Computed values

With PET-OMat-S (machine-learned potential), we obtain for AgCuNiSn [F-43m] a B0 of 114 GPa.
Calculations on ordered In₀.₅Al₀.₅P₀.₅Sb₀.₅ [P3m1] with PET-OMat-S (machine-learned potential) yield a B0 of 52 GPa.